GGA-PBEsol run on Mn2SnSe4 (space group #65), using the Mn2SnS4 cell parameters finished: net spin moment = 0.0 μB per atom
r²SCAN run on CrHfAs2 (space group #164), -2% (0001) biaxial strain finished: net spin moment = 0.0 μB per atom
HSE run on MnPb2 (space group #140), applied [110]–[001] shear of +4.5% finished: net spin moment = 0.0 μB per atom
GGA-PBEsol run on NaMoIn2F6 (space group #225) finished: net spin moment = 0.3 μB per atom
HISS run on TiN (titanium nitride) (space group #187) finished: net spin moment = 0.5 μB per atom
HISS run on Cu2MnSiS3Te (space group Cm) (remark: not the ground state) finished: net spin moment = 0.6 μB per atom
r²SCAN run on defect chalcopyrite cobalt thiogallate finished: net spin moment = 0.4 μB per atom
PBEsol+SOC run on NiCoAl (space group #63) finished: net spin moment = 0.5 μB per atom
r²SCAN+rVV10 run on Fe5Ga (space group #65), +1.6% (001) biaxial strain finished: net spin moment = 2.2 μB per atom
HSE run on Co2NiAl (space group #123), [110] axis strained uniaxially by -1% finished: net spin moment = 0.8 μB per atom
optB86b-vdW run on Ba2SrRuS6 (space group #87) finished: net spin moment = 0.0 μB per atom
DFT-LDA run on Ba2TiMnSe6 (space group #164), +0.75% (0001) biaxial strain (remark: not the ground state) finished: net spin moment = 0.3 μB per atom
PBEsol+U+SOC run on LiFeO6Cl (space group P312) finished: net spin moment = 0.2 μB per atom
DFT-LDA run on FeRhCu4 (space group #38) finished: net spin moment = 0.5 μB per atom
BEEF-vdW run on Gd2BiO2 (space group #139), under uniaxial strain of +1% in the [001] direction, other dimensions fixed finished: net spin moment = 2.8 μB per atom
GGA-PBEsol run on Ti2Nb4CN5 (space group #156) finished: net spin moment = 0.1 μB per atom
HSE run on Sr2Li2CoO2S2 (space group #139), [001] axis strained uniaxially by +0.75% finished: net spin moment = 0.3 μB per atom
DFT-LDA run on hexagonal iron germanide (space group #191), +3% biaxial strain parallel to (10-10), zero out-of-plane strain finished: net spin moment = 1.0 μB per atom [expt.: unstrained FeGe (B20, P213): saturation moment per atom = 0.5 μB (bulk, field-saturated helimagnet)]
GGA-PBEsol run on Mn2Cd2SSe3 (space group R3m) (remark: not the ground state) finished: net spin moment = 1.2 μB per atom
r²SCAN run on MnCo2Ge (space group #225), under 2.5 GPa finished: net spin moment = 1.3 μB per atom [expt.: MnCo2Ge (L21, Fm-3m) at ambient pressure: saturation moment per atom = 1.28 μB (spontaneous magnetisation at 4.2 or 5 K)]
GGA-PBEsol run on SnV3CGe3 (space group #156), using the SnSi3CGe3 cell parameters finished: net spin moment = 0.2 μB per atom
DFT-LDA run on MnAgZnIn (space group #99) finished: net spin moment = 0.9 μB per atom
LAK run on Nb3CrC4 (space group #221), -2% (001) biaxial strain finished: net spin moment = 0.3 μB per atom
r²SCAN run on MgCo5 (space group #189) (remark: doubtful: it relaxed to a cell whose proportions differ from the given one's by over 8%) finished: net spin moment = 1.5 μB per atom